TM predicts that MgAg2GeO4 (100) [I-4] (12.5 Å slab) has a CBM depth below vacuum of 5.5 eV.
DFT (LDA) predicts that MgYCu4 [F-43m] has a DOS within ~0.4 eV of E_F of 0.443 states/eV per atom.
hybrid DFT (HSE06) predicts that Y2Pt6Al (001) [C2/m] (18.0 Å slab) has a DOS within ~0.2 eV of E_F of 0.360 states/eV per atom.
hybrid DFT (HSE06) predicts that Ru5PdGa6 (001) [Immm] (19.1 Å slab) has a DOS within ~0.2 eV of E_F of 0.350 states/eV per atom.
In experiments on ZnSe (F-43m), the ionisation energy is 6.7 eV (sum of band gap and electron affinity). rev-vdW-DF2 predicts that ZnSe (101) [P42/mnm] (10.4 Å slab) has an IP of 5.9 eV.
r²SCAN+D3(BJ)-ATM gives MgTiN2 (11-20) [R-3m] (4.5 Å slab) a CBM depth below vacuum of 3.7 eV.
r²SCAN+D3(BJ)-ATM gives a F_O center in NbO [Pm-3m] (site fraction 1/12) a ΔE_sub of 1.8 eV.
rVV10 predicts that the (001) surface of PdBiAs [P213] (12.7 Å film) (remark: doubtful: it includes the strain energy of another functional's geometry) has a surface formation energy of 0.8 J/m².
rVV10 gives HfZrTaTe4Se2 [Cm] a ΔH_f of -0.8 eV atom⁻¹.
DFT (LDA) gives ZrTeHI [R3m] (remark: without LO-TO splitting) a highest Γ-point phonon frequency of 994 cm^-1.
DFT (r2SCAN) predicts that MgYPt2 (110) [Fm-3m] (7.0 Å slab) (remark: doubtful) has a work function of 3.7 eV.
DFT-PBEsol predicts that Y3Se2 [R-3c] has a bulk modulus B of 71 GPa.
PET-OMat-S (machine-learned potential) gives Y3Ni2AuIn3 [P-62m] a lowest ω_opt(Γ) (< 0 if imaginary) of 74.48 cm^-1.
DFT-PBEsol gives a sheet of Mg2Al2Se5 [P-3m1] (1 layer) a CBM depth below vacuum of 3.4 eV.
DFT (LDA) gives a V_Ga^{×} center (site 1 of 2) in InGa2AlAs4 [I-4] (relative to the pure elements, supercell of 32 atoms) (remark: doubtful: it includes the strain energy of another functional's geometry) a formation energy E_f of 3.6 eV.
HSE03 gives Cs2PbSn2Te4 (010) [C2/m] (6.6 Å slab) a computed bandgap of 1.4 eV.
PBEsol+DMFT predicts that a Na_Sr center in α-Sr2VO4 (site fraction 1/10) has a maximum dynamically screened moment of a d shell in the paramagnetic state of 0.646 μ_B and a largest unscreened (instantaneous) d-shell local moment of 1.573 μ_B.
hybrid DFT (HSE06) gives V7Pt [I4/mmm] a computed bandgap of 0.0 eV.
DFT-PBEsol predicts that Zr4CoGa [P4/mcc] has a DOS within ~0.4 eV of E_F of 1.256 states/eV per atom.
DFT (r2SCAN) predicts that the (110) surface of RhNi4 [I4/m] (7.9 Å film) has a DOS within ~0.2 eV of E_F of 1.112 states/eV per atom, a spin polarization near the Fermi level of -70.91 % and a maximum local spin moment of 1.017 μ_B.
hybrid DFT (HSE06) predicts that the (110) surface of AgZn2Ga [P4/mmm] (9.6 Å film) (remark: doubtful) has a work function of 4.2 eV.
r²SCAN-L gives an O_i^{×} center in Mg6RhAg2 [P-3m1] (supercell of 36 atoms) a DOS within ~0.4 eV of E_F of 0.356 states/eV per atom.
r²SCAN+D3(BJ) gives Sc substituting for Cu in Cu3N [Pm-3m] (1 in 24) (remark: doubtful) a ΔE_sub of -1.1 eV.
DFT (r2SCAN) gives HfCoAs [Pnma] a cell parameter a of 6.431 angstrom, a unit-cell parameter b of 3.797 angstrom, a cell length c of 7.194 angstrom, a crystal density of 11.81 g/cm³, an average distance from each atom to its closest neighbor of 2.481 angstrom and a min. internuclear distance of 2.371 angstrom.
DFT-PBEsol predicts that the (100) surface of Li2InSbSe4 [I-4m2] (11.1 Å film) has a work function of 4.7 eV.
PET-OMat-S (machine-learned potential) gives Nb4VRu (110) [P4/mmm] (11.2 Å slab) a surface formation energy of 2.2 J/m².
hybrid DFT (HSE06) predicts that an Ag_Cu center in MgCuIn4 [I4/mcm] (site fraction 1/4) (remark: doubtful: it includes the strain energy of another functional's geometry) has a ΔE_sub of -0.1 eV.
r²SCAN+rVV10 gives the (11-20) surface of KCrSeTe [R3m] (3.9 Å film) a work function of 3.9 eV.
r²SCAN0 gives a Li_V center (4-fold site) in beta-V2O5 (site fraction 1/8) a computed HOMO-LUMO energy gap ΔE_HL of 1.411 eV, a total spin moment m_s of the cell of 4 μ_B and a maximum local spin moment of 1.542 μ_B.
mBEEF predicts that a Ta_Sc center (next to 2 In, 2 Mg and 8 Sc) in MgSc6In [P4/mmm] (site fraction 1/24) (remark: doubtful: it includes the strain energy of another functional's geometry) has a ΔE_sub of 0.8 eV.
hybrid DFT (HSE06) gives a Te_Na^{×} center in Rb5NaO2Te [P4/mmm] (relative to the pure elements, supercell of 36 atoms) (remark: doubtful: it includes the strain energy of another functional's geometry) a formation energy E_f of -0.5 eV.
rev-vdW-DF2 gives an ultrathin sheet of HfCrS2Te2 [P2/m] (N = 2 layers) an average distance from each atom to its closest neighbor of 2.534 angstrom, a height difference Δz between the highest and lowest atoms of 10.22 angstrom and a mean spacing of neighbouring layers of 6.377 angstrom.